Simulation summary

formula & symmetry & case & functional & remark & result \\
\hline
Ga₃AlSe₂S₂Te₂ & P1, no. 1 & - & r²SCAN & - & average distance from Al to its 4 nearest neighbors 2.400 Å \\
Bi₂SnBa₂(001) & Immm, no. 71 & slab thickness = 10.2 Å & PBEsol & - & theoretical energy band gap 0.00 eV \\
Cr₃N(112̄0) & P6₃22, no. 182 & slab thickness = 4.6 Å & r²SCAN & - & average nearest-neighbor distance 1.902 Å; geometric slab thickness excluding atomic radii 3.289 Å; shortest interatomic distance d_min 1.846 Å \\
rubidium calcium chloride(100) & I4/mcm, no. 140 & slab thickness = 14.7 Å & r²SCAN & - & average nearest-neighbor distance 2.811 Å; geometric slab thickness excluding atomic radii 13.86 Å; shortest interatomic distance d_min 2.598 Å \\
scandium niobate & Pnc2, no. 30 & - & r²SCAN & - & atomic volume 11.7 A^3/atom \\
MnV₃(110) & Fm3̄m, no. 225 & slab thickness = 8.2 Å & r²SCAN & - & mean density of states in a window of roughly ±0.2 eV centred on EF 1.070 states/eV per atom \\
CaPS₃ & C2/m, no. 12 & - & HSE06+D3(BJ) & - & strong-absorption edge at α = 10 × 10⁴ cm⁻¹ 4.659 eV; reflectance at 589 nm 15.85 %; index of refraction at 589 nm 2.323; optical constant k at λ = 589 nm 0.000; index of refraction at 193 nm 2.422; optical constant k at λ = 193 nm 1.391 \\
Al₂SSe₂(010) & Imm2, no. 44 & slab thickness = 11.3 Å & HSE06 & - & E_vac − E_VBM 7.02 eV \\
AlIn₄P₄Sb & Cm, no. 8 & - & PBEsol & doubtful: it relaxed to a cell whose proportions differ from the given one's by over 8% & enthalpy of formation -0.19 eV atom⁻¹ \\
Ga₈P₅Sb₃ & R3, no. 146 & neutral P self-interstitial, 32-atom supercell & r²SCAN & - & max. displacement of host atoms 1.194 Å \\
D024 Pd₃Ti & - & As dopant on a Ti site (site 2 of 2), 1/12 substitution & r²SCAN & - & mean density of states in a window of roughly ±0.4 eV centred on EF 0.387 states/eV per atom \\
Y4CTe2 & C2/m & (001) surface, 14.6 Å film & r2SCAN+SOC & doubtful: it includes the strain energy of another functional's geometry & surface energy σ 0.53 J m-2 \\